Relaxed structures from a DFT study of Hf on Si's site near the interface of HfO2 on Si(001)

They can include metastable forms and reference structures, such as a clean host or a free molecule. Learned potentials proposed many of the starting structures, and made any amorphous part.

A periodic cell (H4Hf40O90Si103), relaxed in r2SCAN:
237
Lattice="10.8885 0 0 0 10.8885 0 -0.3885 -0.5417 31.6355" pbc="T T T"
O 1.372 9.315 0.15
O 1.231 4.11 0.259
Si 7.66 8.32 0.353
Si 0.195 10.437 0.392
Si 5.391 10.668 0.422
Si 2.442 3.031 0.516
Si 7.496 3.119 0.721
Si 5.88 4.914 0.707
Si 0.027 5.155 0.651
Si 2.433 8.183 0.678
Si 1.274 1.271 1.66
Si 9.361 9.401 1.652
Si 6.579 1.278 1.837
Si 4.029 4.049 1.892
Si 9.344 3.985 1.91
Si 6.727 6.743 1.886
Si 3.97 9.453 1.883
Si 1.201 6.704 1.97
Si 10.762 2.558 3.12
Si 8.042 10.759 3.08
Si 2.585 -0.025 3.165
Si 2.685 5.403 3.242
Si 5.321 8.069 3.235
Si 10.666 8.108 3.184
Si 5.252 2.608 3.267
Si 8.089 5.425 3.286
Si 9.384 1.205 4.468
Si 1.278 3.978 4.455
Si 1.195 9.479 4.511
Si 3.912 1.265 4.621
Si 6.647 4.024 4.557
Si 9.414 6.775 4.64
Si 6.717 9.423 4.557
Si 3.988 6.742 4.655
Si 8.007 2.564 5.799
Si -0.011 5.392 5.82
Si 10.72 -0.078 5.906
Si 2.553 2.663 5.927
Si 2.567 8.127 5.91
Si 5.325 10.785 5.91
Si 5.372 5.384 6.022
Si 8.001 8.046 6.019
Si 9.484 3.93 6.948
Si 1.191 1.296 7.266
Si 6.648 1.295 7.277
Si 3.904 4.035 7.293
Si 1.228 6.758 7.297
Si 3.966 9.435 7.283
Si 9.36 9.481 7.299
Si 6.832 6.572 7.5
Si 2.574 -0.061 8.601
Si 5.193 2.597 8.63
Si 10.711 2.702 8.592
Si 5.336 8.043 8.641
Si 10.773 8.18 8.641
Si 7.993 -0.046 8.667
Si 2.57 5.412 8.681
Hf 8.471 4.928 9.044
Si 3.829 1.298 10.009
Si 9.332 1.385 9.983
Si 1.142 4.077 10.014
Si 6.338 4.052 10.022
Si 3.912 6.801 10.044
Si 1.217 9.543 9.983
Si 6.58 9.497 10.019
Si 9.439 7.006 10.137
Si 10.731 0.031 11.326
Si 7.975 2.811 11.303
Si 5.207 -0.018 11.373
Si 2.497 2.696 11.386
Si 10.72 5.478 11.419
Si 2.544 8.184 11.366
Si 7.909 8.175 11.436
Si 5.19 5.438 11.47
Si 6.554 1.473 12.609
Si 9.328 9.575 12.627
Si 1.161 1.349 12.798
Si 3.847 4.054 12.778
Si 9.336 4.106 12.777
Si 1.239 6.812 12.754
Si 6.597 6.754 12.83
Si 3.867 9.511 12.796
Si 7.964 0.127 13.834
Si 10.663 8.189 13.964
Si 5.238 2.726 14.132
Si 2.52 -0.003 14.194
Si -0.159 2.764 14.168
Si 2.601 5.449 14.152
Si 7.974 5.398 14.215
Si 5.196 8.117 14.163
Si 6.662 9.642 15.153
Si 9.215 1.381 15.337
Si 9.447 6.8 15.417
Si 1.098 9.449 15.438
Si 1.264 4.12 15.549
Si 3.94 1.33 15.569
Si 6.564 4.052 15.608
Si 3.901 6.762 15.67
Si 8.088 8.38 16.431
Si 10.305 -0.252 16.563
Si 0.307 5.901 16.743
Si 1.955 7.654 16.683
Si 5.53 0.015 16.76
Si 7.647 2.338 16.818
Si 2.888 2.989 16.901
Si 5.123 5.234 17.114
O 9.157 9.518 17.199
O 6.606 1.143 17.344
O 6.95 7.682 17.318
O 4.009 4.047 17.573
O 10.575 0.446 18.03
H 8.32 2.898 18.016
O 4.984 9.913 17.965
H 2.128 8.092 18.086
O 2.346 2.339 18.3
O -0.039 5.456 18.255
O 5.728 5.774 18.54
Hf 5.965 8.014 19.043
Hf 9.217 10.242 19.315
O 7.713 8.986 19.404
Hf 0.983 1.411 19.47
O 1.661 10.308 19.543
O 3.899 7.9 19.578
Hf 3.665 10.01 19.706
O 10.562 2.854 19.788
O 8.558 6.156 19.849
O 8.073 0.91 19.884
O 4.315 1.073 19.937
O 5.963 3.023 20.03
Hf 10.1 4.871 19.991
Hf 3.928 3.179 20.205
O 10.108 8.753 20.305
Hf 6.82 4.966 20.448
O 2.472 4.569 20.486
O 5.485 9.738 20.616
O 8.492 3.784 20.67
O 10.476 0.389 20.789
Hf 6.234 0.913 20.773
O 6.507 7.143 20.755
O 2.075 1.979 21.075
O 4.807 5.07 21.053
Hf 3.329 6.627 21.139
Hf 8.378 7.859 21.176
Hf 9.2 2.018 21.39
Hf 0.851 9.589 21.48
O 0.348 5.287 21.555
O 1.516 7.656 21.578
O 2.944 10.078 21.636
O 7.631 9.897 21.881
O 7.3 1.949 22.188
O 4.037 2.891 22.238
Hf 1.662 3.819 22.292
O 4.412 7.681 22.33
O 9.14 6.356 22.414
O 6.897 4.948 22.497
O 5.24 0.476 22.644
O -0.229 2.836 22.564
Hf 3.195 0.875 22.747
Hf 5.701 9.119 22.749
O 3.033 5.448 22.934
O 10.186 8.745 22.854
Hf 0.163 6.777 23.006
Hf 5.012 4.539 23.223
O 7.419 7.969 23.249
O 1.072 -0.234 23.264
O 9.216 0.782 23.401
O 2.038 2.268 23.687
Hf 8.622 9.764 23.72
Hf 7.843 6.012 24.019
Hf 0.207 1.49 24.093
Hf 6.791 1.494 24.103
O 0.869 5.051 24.067
O 1.642 7.743 24.345
O 5.965 3.245 24.403
O 6.68 10.362 24.423
O 3.306 -0.236 24.497
O 5.736 6 24.513
O 9.941 6.663 24.841
O 4.973 8.6 24.751
Hf 2.623 6.007 24.955
O 3.67 4.257 25.091
O 8.556 4.423 25.219
Hf 1.664 9.589 25.268
O 0.26 2.87 25.544
O 5.15 1.334 25.611
O 8.867 9.623 25.709
O 0.73 0.41 25.797
O 8.005 1.52 25.771
Hf 10.528 4.814 25.775
O 7.662 7.049 25.841
Hf 4.787 10.277 25.901
Hf 5.686 7.264 26.094
Hf 4.407 3.007 26.397
O 3.675 6.841 26.491
O 1.424 5.675 26.555
Hf 9.417 7.777 26.575
O 0.354 8.72 26.727
O 3.059 9.495 26.789
Hf 7.824 3.288 26.862
O 5.969 4.19 26.893
O 6.237 9.2 27.05
Hf 8.023 -0.133 27.322
O 2.529 2.7 27.335
Hf 0.499 1.833 27.363
O 9.8 3.392 27.366
O 9.906 6.001 27.518
O 9.834 0.505 27.87
O 4.509 0.316 27.952
O 7.116 1.699 28.033
Hf 2.368 6.676 28.131
O 6.133 6.731 28.101
O 8.909 8.905 28.218
O 1.452 0.225 28.549
O 3.705 5.287 28.682
Hf -0.053 9.725 28.681
O 4.756 2.949 28.751
O 7.851 4.325 28.751
Hf 3.135 9.932 28.818
Hf 5.885 4.89 28.878
Hf 10.122 4.634 29.029
O 1.651 8.466 28.998
O 0.558 2.98 29.095
O 6.945 -0.451 29.194
Hf 2.536 3.617 29.151
O 1.23 5.371 29.186
O 4.376 8.416 29.225
Hf 6.364 8.471 29.177
Hf 5.65 1.163 29.286
O 7.485 7.302 30.456
O 10.241 10.217 30.516
O 4.448 -0.067 30.65
O 2.812 2.394 30.715
O 5.396 4.825 30.794
H 7.319 2.233 30.878
O 9.813 5.111 30.928
H 2.698 6.967 31.157
O 6.112 8.972 31.558

A periodic cell (H4Hf40O90Si103), relaxed in r2SCAN:
237
Lattice="10.8885 0 0 0 10.8885 0 -0.3885 -0.5417 31.6355" pbc="T T T"
O 1.309 9.394 0.146
O 1.153 4.173 0.266
Si 7.62 8.419 0.387
Si 0.135 10.519 0.394
Si 5.328 10.732 0.413
Si 2.371 3.104 0.544
Si 10.824 5.212 0.634
Si 7.404 3.233 0.712
Si 5.787 5.021 0.715
Si 2.363 8.252 0.669
Si 1.2 1.35 1.686
Si 9.298 9.536 1.694
Si 6.497 1.387 1.8
Si 3.931 4.148 1.928
Si 9.265 4.055 1.919
Si 1.085 6.786 1.929
Si 6.672 6.828 1.888
Si 3.896 9.529 1.868
Si 7.99 0.078 3.077
Si 2.523 0.045 3.169
Si 10.685 2.639 3.156
Si 2.497 5.474 3.246
Si 5.257 8.157 3.211
Si 10.601 8.191 3.186
Si 5.186 2.688 3.264
Si 8.02 5.503 3.292
Si 1.127 9.559 4.516
Si 6.644 9.604 4.453
Si 3.841 1.351 4.619
Si 9.305 1.377 4.575
Si 1.115 4.066 4.557
Si 6.605 4.075 4.561
Si 3.837 6.83 4.56
Si 9.37 6.834 4.64
Si 7.994 8.287 5.837
Si 5.273 -0.012 5.896
Si 10.67 0.009 5.918
Si 2.479 2.727 5.94
Si 5.166 5.41 5.857
Si 2.494 8.191 5.904
Si 7.994 2.792 5.982
Si 10.658 5.416 6
Si 6.518 6.928 6.975
Si 6.632 1.337 7.271
Si 1.107 1.391 7.298
Si 3.875 4.058 7.304
Si 1.2 6.782 7.291
Si 3.882 9.535 7.253
Si 9.347 9.526 7.309
Si 9.17 4.26 7.474
Si 2.519 0.007 8.601
Si 5.195 2.605 8.63
Si 10.634 2.788 8.646
Si 5.254 8.139 8.589
Si 10.78 8.192 8.64
Si 7.99 -0.014 8.669
Si 2.549 5.421 8.682
Hf 7.56 5.918 9.047
Si 3.873 1.264 10.008
Si 9.387 1.34 10.014
Si 6.581 3.816 10.032
Si 1.203 4.019 10.041
Si 3.974 6.745 10.015
Si 1.263 9.512 9.982
Si 6.636 9.452 9.994
Si 9.666 6.791 10.116
Si -0.103 -0.025 11.329
Si 7.999 8.038 11.339
Si 5.256 -0.078 11.369
Si 2.566 2.645 11.394
Si 8.055 2.672 11.408
Si 5.328 5.33 11.368
Si 2.608 8.129 11.355
Si -0.042 5.368 11.505
Si 9.393 9.459 12.576
Si 6.61 1.357 12.659
Si 3.956 3.995 12.741
Si 1.214 1.3 12.8
Si 9.394 4.036 12.813
Si 6.659 6.681 12.789
Si 1.339 6.751 12.781
Si 3.915 9.458 12.792
Si 8.019 -0.02 13.828
Si -0.159 8.118 13.959
Si 5.302 2.657 14.141
Si 2.71 5.383 14.143
Si 5.253 8.044 14.134
Si 2.569 -0.056 14.193
Si -0.1 2.697 14.184
Si 8.024 5.341 14.217
Si 6.711 9.54 15.168
Si 9.264 1.283 15.304
Si 9.503 6.741 15.414
Si 1.147 9.397 15.436
Si 1.34 4.063 15.532
Si 3.985 1.275 15.574
Si 6.621 3.991 15.617
Si 3.974 6.7 15.667
Si 8.144 8.303 16.455
Si 10.352 10.574 16.568
Si 0.37 5.843 16.725
Si 2.018 7.597 16.663
Si 5.575 -0.051 16.752
Si 7.709 2.257 16.791
Si 2.938 2.936 16.904
Si 5.176 5.175 17.124
O 9.208 9.455 17.21
O 6.663 1.069 17.327
O 7.017 7.605 17.354
O 4.056 3.993 17.581
O 10.602 0.412 18.025
H 8.411 2.799 17.98
O 5.021 9.862 17.967
H 2.183 8.036 18.067
O 0.006 5.41 18.237
O 2.37 2.302 18.299
O 5.758 5.728 18.552
Hf 5.986 7.985 19.041
Hf 9.237 10.224 19.312
O 7.72 8.982 19.41
Hf 1.003 1.388 19.47
O 1.68 10.282 19.545
O 3.918 7.872 19.579
Hf 3.684 9.986 19.71
O 10.584 2.832 19.785
O 8.095 0.894 19.882
O 4.343 1.046 19.931
O 8.589 6.145 19.852
O 5.983 3.003 20.035
Hf 10.124 4.853 19.976
Hf 3.952 3.156 20.213
O 10.12 8.737 20.308
Hf 6.837 4.946 20.449
O 2.488 4.545 20.487
O 5.493 9.711 20.627
O 8.513 3.77 20.661
O 10.493 0.371 20.786
Hf 6.258 0.877 20.777
O 6.526 7.119 20.752
O 2.095 1.957 21.076
O 4.821 5.051 21.059
Hf 3.343 6.607 21.142
Hf 8.39 7.845 21.176
Hf 9.215 2.003 21.386
O 0.356 5.278 21.548
Hf 0.866 9.575 21.482
O 1.528 7.642 21.582
O 2.96 10.062 21.639
O 7.624 9.908 21.888
O 7.314 1.936 22.183
O 4.058 2.873 22.247
Hf 1.67 3.807 22.288
O 4.427 7.66 22.332
O 9.145 6.35 22.42
O 6.908 4.945 22.498
O 5.248 0.464 22.646
O -0.216 2.825 22.558
Hf 3.203 0.864 22.749
Hf 5.701 9.111 22.759
O 3.041 5.429 22.938
O 10.19 8.74 22.855
Hf 0.168 6.767 23.005
Hf 5.026 4.527 23.228
O 7.423 7.969 23.244
O 1.081 -0.242 23.261
O 9.232 0.773 23.396
O 2.047 2.26 23.688
Hf 8.625 9.762 23.718
Hf 7.841 6.016 24.02
Hf 0.216 1.482 24.093
Hf 6.785 1.492 24.093
O 0.867 5.043 24.063
O 1.644 7.731 24.348
O 6.014 3.259 24.407
O 6.679 10.358 24.439
O 3.305 -0.254 24.494
O 5.73 5.999 24.516
O 9.939 6.663 24.841
O 4.971 8.595 24.756
Hf 2.623 5.993 24.955
O 3.672 4.238 25.096
O 8.549 4.429 25.212
Hf 1.661 9.578 25.273
O 0.254 2.866 25.543
O 5.121 1.347 25.581
O 8.871 9.625 25.706
O 0.73 0.404 25.798
O 7.998 1.518 25.762
Hf 10.518 4.809 25.77
O 7.655 7.054 25.842
Hf 4.787 10.282 25.896
Hf 5.677 7.262 26.1
Hf 4.373 2.993 26.421
O 3.662 6.841 26.49
O 1.413 5.665 26.55
Hf 9.414 7.781 26.574
O 0.355 8.711 26.736
Hf 7.789 3.297 26.838
O 3.058 9.495 26.789
O 5.927 4.193 26.899
O 6.233 9.207 27.052
Hf 8.011 -0.128 27.308
Hf 0.477 1.833 27.364
O 2.505 2.7 27.352
O 9.766 3.386 27.354
O 9.893 5.998 27.508
O 4.494 0.34 27.933
O 9.819 0.504 27.863
O 7.087 1.707 28.008
Hf 2.332 6.683 28.121
O 6.122 6.741 28.115
O 8.901 8.907 28.218
O 1.432 0.232 28.553
O 7.819 4.331 28.735
O 3.67 5.297 28.67
Hf -0.072 9.733 28.701
O 4.73 2.961 28.783
Hf 3.123 9.945 28.812
Hf 5.852 4.899 28.882
Hf 10.082 4.633 29.015
O 1.638 8.479 29.007
O 0.524 2.988 29.091
O 6.935 -0.433 29.193
Hf 2.498 3.636 29.162
O 1.195 5.383 29.187
O 4.374 8.447 29.235
Hf 6.358 8.491 29.179
Hf 5.636 1.176 29.277
O 7.488 7.391 30.5
O 10.187 10.283 30.513
O 4.396 -0.026 30.625
O 2.755 2.452 30.753
O 5.33 4.917 30.794
H 7.229 2.367 30.864
O 9.728 5.131 30.897
H 2.634 7.037 31.151
O 6.058 9.04 31.575

A periodic cell (H4Hf40O90Si103), relaxed in r2SCAN:
237
Lattice="10.8885 0 0 0 10.8885 0 -0.3885 -0.5417 31.6355" pbc="T T T"
O 1.308 9.307 0.15
O 1.157 4.1 0.264
Si 7.605 8.324 0.359
Si 0.137 10.435 0.391
Si 5.332 10.666 0.405
Si 2.379 3.032 0.52
Si 10.832 5.14 0.634
Si 7.419 3.137 0.72
Si 5.802 4.932 0.708
Si 2.359 8.172 0.685
Si 1.214 1.271 1.667
Si 9.299 9.401 1.662
Si 6.508 1.29 1.816
Si 9.275 3.975 1.917
Si 3.944 4.065 1.906
Si 6.661 6.751 1.889
Si 3.901 9.46 1.867
Si 1.083 6.702 1.952
Si 10.694 2.545 3.137
Si 7.979 10.787 3.056
Si 2.525 -0.027 3.169
Si 2.528 5.393 3.232
Si 5.241 8.075 3.222
Si 10.587 8.101 3.212
Si 5.188 2.613 3.256
Si 8.021 5.424 3.283
Si 9.325 1.191 4.484
Si 1.168 3.964 4.519
Si 6.599 4.016 4.549
Si 1.128 9.478 4.516
Si 6.629 9.478 4.511
Si 3.852 1.279 4.615
Si 3.829 6.759 4.579
Si 9.333 6.743 4.676
Si 7.957 2.552 5.81
Si 5.264 -0.076 5.918
Si 10.671 -0.096 5.931
Si 10.726 5.32 5.941
Si 5.169 5.355 5.875
Si 2.473 8.126 5.928
Si 2.507 2.655 5.954
Si 7.916 8.125 5.959
Si 9.413 3.739 7.164
Si 6.347 6.845 7.212
Si 1.167 1.273 7.291
Si 6.613 1.299 7.291
Si 3.886 4.015 7.318
Si 1.159 6.73 7.336
Si 9.322 9.447 7.344
Si 3.854 9.501 7.273
Hf 8.495 5.883 8.134
Si 2.577 0 8.637
Si 7.989 -0.033 8.68
Si 10.77 2.633 8.68
Si 5.371 2.769 8.671
Si 2.564 5.407 8.693
Si 10.714 8.119 8.74
Si 5.181 8.196 8.678
Si 6.893 4.312 9.765
Si 9.363 1.345 10.031
Si 3.95 1.375 9.991
Si 1.242 9.521 10.012
Si 6.608 9.5 10.033
Si 1.199 4.045 10.05
Si 3.937 6.77 10.058
Si 9.448 6.819 10.297
Si 8.032 2.845 11.266
Si 5.411 5.403 11.299
Si -0.114 0.008 11.357
Si 5.256 0.003 11.384
Si 2.591 2.696 11.399
Si 2.585 8.16 11.389
Si 7.946 8.165 11.45
Si -0.066 5.404 11.509
Si 6.627 1.498 12.589
Si 9.375 9.554 12.645
Si 4.011 4.077 12.691
Si 1.228 1.345 12.796
Si 9.386 4.059 12.804
Si 6.631 6.74 12.818
Si 1.312 6.792 12.795
Si 3.912 9.514 12.792
Si 8.016 0.133 13.825
Si 10.712 8.166 13.981
Si 5.305 2.724 14.12
Si 2.738 5.439 14.116
Si 2.569 -0.01 14.2
Si -0.09 2.747 14.18
Si 8.022 5.386 14.209
Si 5.246 8.114 14.152
Si 6.714 9.639 15.141
Si 9.272 1.368 15.338
Si 9.489 6.78 15.424
Si 1.148 9.441 15.444
Si 1.363 4.117 15.509
Si 3.996 1.332 15.561
Si 6.62 4.041 15.611
Si 3.969 6.758 15.673
Si 8.131 8.368 16.426
Si 10.348 -0.268 16.562
Si 0.369 5.88 16.717
Si 2.009 7.638 16.672
Si 5.579 0.008 16.752
Si 7.702 2.326 16.817
Si 2.944 2.984 16.899
Si 5.179 5.222 17.116
O 9.2 9.503 17.2
O 6.66 1.129 17.341
O 6.983 7.684 17.312
O 4.062 4.039 17.588
O 10.607 0.44 18.028
H 8.374 2.881 18.017
O 5.021 9.91 17.96
H 2.174 8.064 18.08
O 0.016 5.416 18.225
O 2.381 2.339 18.295
O 5.78 5.768 18.542
Hf 5.996 8.01 19.034
Hf 9.245 10.239 19.307
O 7.738 8.986 19.403
Hf 1.013 1.406 19.458
O 1.689 10.302 19.535
O 3.929 7.893 19.572
Hf 3.692 10.004 19.696
O 10.589 2.845 19.782
O 8.596 6.158 19.838
O 8.098 0.905 19.88
O 4.339 1.068 19.93
O 5.988 3.019 20.025
Hf 10.131 4.865 19.963
Hf 3.952 3.176 20.19
O 10.134 8.75 20.297
Hf 6.846 4.965 20.438
O 2.492 4.562 20.479
O 5.506 9.734 20.614
O 8.519 3.784 20.653
O 6.537 7.138 20.75
O 10.502 0.385 20.782
Hf 6.258 0.909 20.765
O 4.828 5.066 21.043
O 2.097 1.973 21.069
Hf 3.35 6.621 21.13
Hf 8.404 7.857 21.17
Hf 9.223 2.017 21.378
O 0.362 5.283 21.54
Hf 0.874 9.584 21.47
O 1.535 7.65 21.573
O 2.966 10.074 21.628
O 7.645 9.898 21.881
O 7.322 1.947 22.178
O 4.06 2.885 22.23
Hf 1.678 3.813 22.279
O 4.433 7.673 22.322
O 9.152 6.35 22.41
O 6.913 4.945 22.489
O 5.259 0.476 22.638
O -0.21 2.832 22.556
Hf 3.215 0.874 22.735
Hf 5.717 9.114 22.742
O 10.196 8.739 22.845
O 3.048 5.439 22.928
Hf 0.175 6.769 22.995
Hf 5.029 4.529 23.213
O 7.432 7.967 23.245
O 1.083 -0.244 23.257
O 9.233 0.777 23.398
O 2.056 2.262 23.679
Hf 8.636 9.762 23.714
Hf 7.85 6.011 24.011
Hf 0.224 1.484 24.082
Hf 6.796 1.489 24.087
O 0.876 5.044 24.057
O 1.649 7.731 24.341
O 5.998 3.248 24.397
O 6.686 10.356 24.423
O 3.311 -0.248 24.485
O 5.739 5.993 24.505
O 4.978 8.593 24.743
O 9.946 6.656 24.834
Hf 2.629 5.993 24.947
O 3.675 4.241 25.084
O 8.556 4.419 25.21
Hf 1.667 9.58 25.258
O 0.264 2.862 25.538
O 5.14 1.335 25.587
O 8.869 9.615 25.705
O 0.732 0.401 25.79
O 8.002 1.508 25.765
Hf 10.528 4.805 25.763
O 7.663 7.042 25.837
Hf 4.791 10.273 25.886
Hf 5.684 7.255 26.084
Hf 4.388 2.99 26.399
O 1.424 5.661 26.547
O 3.672 6.834 26.484
Hf 9.42 7.769 26.567
O 0.356 8.712 26.725
Hf 7.806 3.281 26.84
O 3.06 9.488 26.776
O 5.945 4.175 26.895
O 6.235 9.192 27.046
Hf 8.017 -0.145 27.312
O 2.518 2.687 27.337
Hf 0.486 1.821 27.355
O 9.783 3.376 27.352
O 9.904 5.988 27.505
O 4.504 0.315 27.934
O 9.826 0.492 27.863
O 7.103 1.689 28.02
Hf 2.355 6.668 28.12
O 6.124 6.719 28.095
O 8.907 8.891 28.213
O 1.44 0.216 28.548
O 7.833 4.314 28.734
O 3.689 5.278 28.669
Hf -0.063 9.714 28.684
O 4.741 2.939 28.77
Hf 3.126 9.927 28.801
Hf 5.87 4.88 28.877
Hf 10.104 4.619 29.01
O 1.643 8.459 28.999
O 0.542 2.972 29.085
Hf 2.519 3.612 29.149
O 6.936 -0.463 29.194
O 1.214 5.364 29.184
O 4.362 8.406 29.213
Hf 6.347 8.462 29.164
Hf 5.644 1.153 29.274
O 7.449 7.302 30.468
O 10.199 10.22 30.513
O 4.405 -0.074 30.625
O 2.765 2.403 30.73
O 5.349 4.841 30.793
H 7.258 2.27 30.875
O 9.742 5.082 30.904
H 2.626 6.941 31.173
O 6.062 8.974 31.562

A periodic cell (H4Hf40O90Si103, charge -2, net moment 2 μB), relaxed in r2SCAN:
237
Lattice="10.8885 0 0 0 10.8885 0 -0.3885 -0.5417 31.6355" pbc="T T T"
O 1.293 9.381 0.132
O 1.157 4.17 0.227
Si 7.591 8.385 0.376
Si 0.125 10.514 0.403
Si 5.295 10.698 0.417
Si 2.368 3.098 0.542
Si 10.838 5.207 0.647
Si 7.392 3.197 0.712
Si 5.786 4.995 0.718
Si 2.34 8.244 0.69
Si 1.193 1.342 1.694
Si 9.276 9.509 1.664
Si 6.481 1.346 1.802
Si 9.268 4.031 1.905
Si 3.925 4.139 1.918
Si 6.647 6.813 1.897
Si 3.876 9.512 1.893
Si 1.092 6.768 1.966
Si 7.973 0.017 3.08
Si 2.509 0.038 3.194
Si 10.676 2.625 3.162
Si 5.24 8.144 3.245
Si 10.575 8.186 3.18
Si 5.162 2.67 3.252
Si 2.534 5.46 3.268
Si 8.012 5.483 3.277
Si 6.54 4.109 4.539
Si 1.102 9.545 4.533
Si 6.643 9.552 4.512
Si 3.841 1.341 4.643
Si 9.286 1.36 4.582
Si 1.122 4.053 4.574
Si 3.858 6.816 4.622
Si 9.306 6.866 4.631
Si 5.269 -0.029 5.913
Si 7.862 2.764 5.935
Si 10.67 5.516 5.949
Si 2.48 8.18 5.921
Si 10.655 -0.009 5.952
Si 2.495 2.718 5.981
Si 5.247 5.475 5.957
Si 7.901 8.175 5.952
Si 10.157 3.217 6.495
Si 1.149 1.334 7.336
Si 6.605 1.322 7.323
Si 3.927 4.045 7.317
Si 6.772 6.639 7.341
Si 1.189 6.791 7.343
Si 3.939 9.457 7.274
Si 9.342 9.464 7.314
Hf 8.667 4.81 8.007
Si 2.582 -0.06 8.63
Si 5.331 8.048 8.593
Si 7.996 -0.046 8.671
Si 5.291 2.693 8.712
Si 2.567 5.405 8.683
Si 10.687 8.102 8.714
Si 10.698 2.715 8.765
Si 6.8 4.127 9.846
Si 9.32 6.603 9.934
Si 3.905 1.294 10.014
Si 3.974 6.755 10.024
Si 6.617 9.442 10.005
Si 1.232 9.477 9.989
Si 9.351 1.31 10.061
Si 1.22 4.051 10.087
Si -0.107 -0.044 11.35
Si 7.995 2.742 11.339
Si 5.383 5.345 11.307
Si 7.992 8.012 11.299
Si 5.254 -0.067 11.374
Si 2.583 2.652 11.412
Si 10.745 5.431 11.417
Si 2.589 8.122 11.362
Si 6.614 1.388 12.635
Si 9.379 9.424 12.562
Si 4.01 4.008 12.707
Si 1.289 6.737 12.743
Si 1.219 1.301 12.796
Si 9.394 4.029 12.777
Si 6.654 6.692 12.772
Si 3.911 9.456 12.786
Si 8.024 -0.01 13.791
Si -0.164 8.117 13.96
Si 5.309 2.662 14.142
Si 2.707 5.378 14.091
Si 5.257 8.045 14.127
Si 2.571 -0.055 14.193
Si -0.101 2.704 14.164
Si 8.026 5.341 14.191
Si 6.716 9.555 15.149
Si 9.269 1.28 15.284
Si 9.5 6.732 15.408
Si 1.15 9.396 15.435
Si 1.353 4.066 15.514
Si 3.99 1.278 15.577
Si 6.635 3.993 15.613
Si 3.964 6.692 15.643
Si 8.152 8.312 16.431
Si 10.356 10.579 16.555
Si 5.589 -0.044 16.746
Si 0.372 5.841 16.711
Si 2.018 7.59 16.656
Si 7.72 2.255 16.777
Si 2.947 2.946 16.901
Si 5.182 5.177 17.112
O 9.208 9.464 17.216
O 6.676 1.07 17.341
O 7.03 7.625 17.353
O 4.07 3.992 17.616
O 10.603 0.42 18.025
H 8.43 2.784 17.97
O 5.04 9.867 17.979
H 2.187 8.017 18.065
O 0.011 5.407 18.234
O 2.379 2.33 18.317
O 5.767 5.742 18.547
Hf 5.991 7.996 19.016
Hf 9.234 10.232 19.3
O 7.717 8.994 19.419
Hf 1 1.396 19.452
O 1.688 10.297 19.548
O 3.924 7.89 19.586
Hf 3.695 10 19.702
O 10.584 2.841 19.789
O 8.093 0.901 19.891
O 4.335 1.067 19.93
O 8.595 6.16 19.859
O 5.975 3.016 20.045
Hf 10.129 4.865 19.964
Hf 3.935 3.176 20.169
O 10.117 8.753 20.313
Hf 6.835 4.966 20.436
O 2.483 4.569 20.48
O 8.509 3.781 20.645
O 5.492 9.743 20.642
O 6.525 7.134 20.744
O 10.494 0.383 20.784
Hf 6.252 0.914 20.775
O 4.819 5.073 21.046
O 2.086 1.973 21.069
Hf 3.348 6.629 21.138
Hf 8.383 7.858 21.175
Hf 9.219 2.018 21.377
O 0.354 5.29 21.548
Hf 0.869 9.594 21.478
O 1.528 7.658 21.579
O 2.963 10.079 21.638
O 7.63 9.913 21.897
O 7.325 1.952 22.189
O 4.035 2.905 22.225
Hf 1.678 3.821 22.28
O 4.432 7.676 22.336
O 9.148 6.368 22.429
O 6.907 4.961 22.492
O 5.25 0.501 22.647
O -0.216 2.841 22.557
Hf 3.204 0.889 22.736
Hf 5.704 9.134 22.758
O 3.039 5.449 22.936
O 10.2 8.756 22.866
Hf 0.173 6.78 23.004
Hf 5.02 4.545 23.213
O 7.419 7.977 23.248
O 1.084 -0.22 23.256
O 9.234 0.783 23.407
O 2.05 2.279 23.686
Hf 8.628 9.771 23.721
Hf 7.844 6.022 24.023
Hf 0.218 1.503 24.09
Hf 6.793 1.504 24.1
O 0.871 5.06 24.069
O 1.653 7.748 24.342
O 5.981 3.257 24.383
O 6.677 10.372 24.428
O 3.313 -0.226 24.489
O 5.738 6.005 24.517
O 9.947 6.676 24.847
O 4.972 8.611 24.758
Hf 2.626 6.011 24.962
O 3.674 4.26 25.102
O 8.554 4.438 25.226
Hf 1.661 9.598 25.266
O 0.259 2.886 25.542
O 5.141 1.354 25.613
O 8.849 9.635 25.714
O 0.735 0.428 25.793
O 7.996 1.53 25.774
Hf 10.53 4.833 25.782
O 7.665 7.067 25.841
Hf 4.777 10.293 25.906
Hf 5.689 7.276 26.099
Hf 4.389 3.012 26.422
O 3.676 6.86 26.487
O 1.427 5.697 26.564
Hf 9.425 7.797 26.579
O 0.348 8.744 26.706
O 3.045 9.521 26.784
Hf 7.815 3.296 26.868
O 5.957 4.189 26.899
O 6.22 9.208 27.06
Hf 8.01 -0.132 27.331
Hf 0.487 1.849 27.363
O 2.519 2.708 27.351
O 9.793 3.411 27.362
O 9.902 6.019 27.52
O 9.82 0.526 27.859
O 4.502 0.327 27.953
O 7.102 1.7 28.037
Hf 2.394 6.713 28.148
O 6.128 6.739 28.109
O 8.919 8.927 28.22
O 1.437 0.251 28.546
O 7.84 4.331 28.747
O 3.704 5.285 28.655
Hf -0.074 9.754 28.712
O 4.748 2.952 28.775
Hf 3.111 9.963 28.831
Hf 5.875 4.898 28.895
Hf 10.123 4.658 29.033
O 1.612 8.498 28.995
O 0.545 3.003 29.088
O 6.921 -0.456 29.202
Hf 2.519 3.638 29.17
O 1.234 5.4 29.189
O 4.286 8.364 29.163
Hf 6.288 8.478 29.201
Hf 5.645 1.171 29.305
O 7.436 7.358 30.474
O 10.201 10.308 30.512
O 4.362 -0.09 30.595
O 2.761 2.436 30.743
O 5.335 4.896 30.789
H 7.197 2.323 30.852
O 9.757 5.158 30.901
H 2.614 7.032 31.167
O 6.005 8.994 31.527
